Relaxed structures from a DFT study of the etch step (*O)3Si(CH3) + CF3(g) → (*O)3Si(CH2•) + CHF3(g) (CF3• taking H) on α-cristobalite SiO2(101) with 4.9 single silanols per nm²

They can include metastable forms, forms that only their symmetry keeps from distorting, and reference structures, such as a clean host or a free molecule. Many lattices were held, and may come from another functional. Learned potentials proposed many of the starting structures, and made any amorphous part.

A slab (1 C, 17 H, 63 O and 32 Si atoms, net moment 1 μB), relaxed in r2SCAN+rVV10 with the first 40 atoms held:
113
Lattice="12.8567 0 0 -2.0524 12.6918 0 0 0 25" pbc="T T F"
H 7.08 2.814 6
H 3.353 5.987 6
H -0.375 9.16 6
H 8.755 12.333 6
H 1.73 0.184 6.474
H 10.859 3.357 6.474
H 7.132 6.53 6.474
H 3.405 9.703 6.474
O 5.86 1.102 7.332
O 2.133 4.275 7.332
O 11.262 7.448 7.332
O 7.535 10.621 7.332
Si 6.589 2.542 7.355
Si 2.862 5.715 7.355
Si -0.866 8.888 7.355
Si 8.264 12.061 7.355
Si 2.254 0.295 7.843
O 9.267 0.518 7.774
Si 11.383 3.467 7.843
O 5.539 3.691 7.774
Si 7.656 6.64 7.843
O 1.812 6.864 7.774
Si 3.929 9.813 7.843
O 10.941 10.037 7.774
O 0 2.816 7.898
O 9.129 5.989 7.898
O 5.402 9.162 7.898
O 1.675 12.335 7.898
Si 5.232 0.017 8.345
O 2.383 1.84 8.29
Si 1.505 3.19 8.345
O 11.512 5.013 8.29
Si 10.634 6.363 8.345
O 7.785 8.186 8.29
Si 6.907 9.536 8.345
O 4.058 11.358 8.29
O 7.806 2.577 8.414
O 4.078 5.75 8.414
O 0.351 8.923 8.414
O 9.481 12.096 8.414
Si 9.109 1.722 8.85
Si 10.776 11.238 8.849
O 10.409 2.678 8.863
Si 5.378 4.891 8.853
O 6.68 5.848 8.865
Si 1.65 8.066 8.855
O 2.954 9.02 8.867
O -0.772 12.187 8.868
O 5.261 0.625 9.84
O 1.539 3.836 9.821
O 10.674 7.017 9.816
O 6.901 10.166 9.833
O 5.191 4.299 10.345
O 10.532 10.665 10.34
O 8.941 1.154 10.35
O 1.444 7.503 10.357
O 0.135 2.124 11.223
O 9.183 5.356 11.19
Si 9.986 6.761 11.246
Si 4.62 0.393 11.299
Si 0.879 3.563 11.262
O 5.453 8.541 11.305
Si 6.254 9.95 11.296
O 1.759 11.678 11.307
O 3.599 1.61 11.609
O -0.168 4.745 11.6
O 8.972 7.969 11.58
O 5.268 11.177 11.653
Si 9.431 1.396 11.876
Si 5.675 4.523 11.876
Si 1.918 7.673 11.897
Si 11.047 10.839 11.862
O -0.342 10.184 12.007
O 10.896 0.769 12.131
O 7.15 3.915 12.123
O 3.391 7.061 12.113
O 9.563 2.967 12.231
O 5.785 6.092 12.227
Si 8.693 4.321 12.344
O 2.015 9.23 12.337
O -1.657 12.395 12.272
O 5.77 0.418 12.432
Si 12.452 1.104 12.37
O 2.04 3.601 12.389
O 11.14 6.749 12.381
Si 4.93 7.454 12.395
O 7.44 9.953 12.398
Si 1.174 10.607 12.366
Si 3.363 2.74 12.746
Si -0.405 5.874 12.739
Si 8.745 9.068 12.749
O 8.37 0.66 12.837
O 4.631 3.739 12.836
O 0.87 6.866 12.834
O 10.024 10.059 12.844
Si 5.08 12.301 12.825
O -0.161 1.8 13.826
O 8.917 5.032 13.798
O 1.304 11.341 13.821
O 5.079 8.047 13.897
H 0.754 1.778 14.144
H 9.823 4.986 14.14
O 3.009 2.02 14.167
O -0.766 5.153 14.156
H 8.678 7.391 14.23
H 5.977 8.202 14.218
O 8.422 8.319 14.157
H 3.432 1.169 14.335
H -0.414 4.266 14.3
C 4.949 11.537 14.469
H 4.404 10.612 14.633
H 1.178 10.796 14.602
H 5.442 11.95 15.343

A slab (1 C, 17 H, 63 O and 32 Si atoms, net moment 1 μB), relaxed in r2SCAN+rVV10 with the first 40 atoms held:
113
Lattice="12.8567 0 0 -2.0524 12.6918 0 0 0 25" pbc="T T F"
H 7.08 2.814 6
H 3.353 5.987 6
H -0.375 9.16 6
H 8.755 12.333 6
H 1.73 0.184 6.474
H 10.859 3.357 6.474
H 7.132 6.53 6.474
H 3.405 9.703 6.474
O 5.86 1.102 7.332
O 2.133 4.275 7.332
O 11.262 7.448 7.332
O 7.535 10.621 7.332
Si 6.589 2.542 7.355
Si 2.862 5.715 7.355
Si -0.866 8.888 7.355
Si 8.264 12.061 7.355
Si 2.254 0.295 7.843
O 9.267 0.518 7.774
Si 11.383 3.467 7.843
O 5.539 3.691 7.774
Si 7.656 6.64 7.843
O 1.812 6.864 7.774
Si 3.929 9.813 7.843
O 10.941 10.037 7.774
O 0 2.816 7.898
O 9.129 5.989 7.898
O 5.402 9.162 7.898
O 1.675 12.335 7.898
Si 5.232 0.017 8.345
O 2.383 1.84 8.29
Si 1.505 3.19 8.345
O 11.512 5.013 8.29
Si 10.634 6.363 8.345
O 7.785 8.186 8.29
Si 6.907 9.536 8.345
O 4.058 11.358 8.29
O 7.806 2.577 8.414
O 4.078 5.75 8.414
O 0.351 8.923 8.414
O 9.481 12.096 8.414
Si 9.107 1.721 8.848
Si 5.38 4.892 8.849
O 10.41 2.676 8.865
O 6.681 5.849 8.866
Si 1.65 8.065 8.858
O 2.954 9.02 8.866
Si 10.776 11.239 8.85
O -0.772 12.188 8.868
O 5.261 0.633 9.836
O 1.547 3.818 9.832
O 10.672 7.017 9.817
O 6.903 10.173 9.829
O 8.917 1.149 10.344
O 5.201 4.295 10.342
O 10.527 10.682 10.345
O 1.454 7.504 10.363
O 0.125 2.105 11.223
O 9.215 5.337 11.198
Si 4.621 0.383 11.291
Si 0.886 3.535 11.271
Si 10.001 6.752 11.253
O 5.465 8.544 11.299
Si 6.26 9.955 11.294
O 1.767 11.667 11.292
O 3.589 1.594 11.61
O -0.148 4.724 11.617
O 8.979 7.949 11.601
O 5.271 11.177 11.657
Si 9.424 1.368 11.865
Si 5.701 4.531 11.864
Si 1.933 7.679 11.905
Si 11.06 10.832 11.865
O -0.328 10.185 11.978
O 10.888 0.722 12.08
O 7.17 3.913 12.119
O 3.408 7.064 12.114
O 9.575 2.937 12.23
O 5.805 6.098 12.213
Si 8.718 4.3 12.347
O 2.026 9.232 12.342
O -1.646 12.388 12.305
O 5.769 0.423 12.425
Si 12.429 1.08 12.358
O 2.037 3.533 12.413
O 11.164 6.743 12.377
Si 4.947 7.459 12.394
O 7.454 9.959 12.388
Si 1.182 10.605 12.377
Si 3.404 2.733 12.742
Si -0.383 5.867 12.745
O 8.378 0.635 12.843
O 4.655 3.749 12.829
O 0.894 6.851 12.836
Si 8.751 9.069 12.752
O 10.038 10.047 12.843
Si 5.069 12.296 12.832
O -0.25 1.795 13.818
O 8.941 4.996 13.806
O 5.113 8.04 13.896
O 1.301 11.225 13.873
H 1.125 12.164 13.996
H 9.852 4.97 14.139
H 0.604 1.674 14.248
O 3.18 1.98 14.181
O -0.752 5.145 14.161
H 6.012 8.209 14.207
O 8.402 8.343 14.166
H -0.433 4.242 14.281
H 8.705 7.435 14.282
C 4.879 11.561 14.482
H 3.975 11.033 14.771
H 3.825 2.153 14.872
H 5.672 11.574 15.224

A slab (1 C, 17 H, 63 O and 32 Si atoms, net moment 1 μB), relaxed in r2SCAN+rVV10 with the first 40 atoms held:
113
Lattice="12.8567 0 0 -2.0524 12.6918 0 0 0 25" pbc="T T F"
H 7.08 2.814 6
H 3.353 5.987 6
H -0.375 9.16 6
H 8.755 12.333 6
H 1.73 0.184 6.474
H 10.859 3.357 6.474
H 7.132 6.53 6.474
H 3.405 9.703 6.474
O 5.86 1.102 7.332
O 2.133 4.275 7.332
O 11.262 7.448 7.332
O 7.535 10.621 7.332
Si 6.589 2.542 7.355
Si 2.862 5.715 7.355
Si -0.866 8.888 7.355
Si 8.264 12.061 7.355
Si 2.254 0.295 7.843
O 9.267 0.518 7.774
Si 11.383 3.467 7.843
O 5.539 3.691 7.774
Si 7.656 6.64 7.843
O 1.812 6.864 7.774
Si 3.929 9.813 7.843
O 10.941 10.037 7.774
O 0 2.816 7.898
O 9.129 5.989 7.898
O 5.402 9.162 7.898
O 1.675 12.335 7.898
Si 5.232 0.017 8.345
O 2.383 1.84 8.29
Si 1.505 3.19 8.345
O 11.512 5.013 8.29
Si 10.634 6.363 8.345
O 7.785 8.186 8.29
Si 6.907 9.536 8.345
O 4.058 11.358 8.29
O 7.806 2.577 8.414
O 4.078 5.75 8.414
O 0.351 8.923 8.414
O 9.481 12.096 8.414
Si 9.109 1.721 8.85
Si 10.776 11.238 8.849
O 10.41 2.678 8.864
Si 5.378 4.891 8.852
O 6.68 5.848 8.865
Si 1.65 8.066 8.855
O 2.954 9.021 8.868
O -0.772 12.187 8.868
O 5.262 0.626 9.839
O 1.539 3.835 9.821
O 10.676 7.017 9.816
O 6.898 10.169 9.832
O 5.19 4.298 10.344
O 10.53 10.667 10.34
O 8.941 1.155 10.351
O 1.449 7.507 10.36
O 0.132 2.126 11.224
O 9.18 5.36 11.19
Si 9.986 6.763 11.245
Si 4.621 0.398 11.299
Si 0.878 3.564 11.261
O 5.451 8.544 11.302
Si 6.253 9.954 11.296
O 1.764 11.68 11.308
O 3.597 1.612 11.605
O -0.168 4.748 11.598
O 8.974 7.972 11.578
O 5.268 11.179 11.662
Si 9.428 1.401 11.876
Si 5.673 4.523 11.875
Si 1.918 7.68 11.902
Si 11.044 10.841 11.863
O -0.343 10.189 12.005
O 10.892 0.771 12.136
O 7.148 3.917 12.124
O 3.391 7.071 12.125
O 9.563 2.972 12.23
O 5.783 6.094 12.224
Si 8.69 4.324 12.344
O 2.011 9.236 12.344
O -1.662 12.397 12.274
O 5.77 0.429 12.434
Si 12.448 1.106 12.372
O 2.038 3.602 12.389
O 11.139 6.749 12.381
Si 4.934 7.458 12.396
O 7.441 9.955 12.396
Si 1.171 10.614 12.366
Si 3.362 2.74 12.745
Si -0.404 5.875 12.739
Si 8.744 9.071 12.748
O 8.363 0.672 12.837
O 4.629 3.741 12.836
O 0.869 6.869 12.834
O 10.025 10.059 12.846
Si 5.078 12.307 12.828
O -0.163 1.804 13.828
O 8.915 5.034 13.798
O 1.29 11.358 13.818
O 5.103 8.05 13.896
H 0.753 1.784 14.144
H 9.82 4.986 14.142
O 3.011 2.015 14.164
O -0.763 5.151 14.155
H 8.687 7.396 14.233
H 6.007 8.18 14.213
O 8.416 8.319 14.154
H 3.415 1.152 14.316
H -0.418 4.26 14.292
C 4.947 11.549 14.475
H 4.536 10.554 14.621
H 1.117 10.828 14.6
H 5.297 12.046 15.375
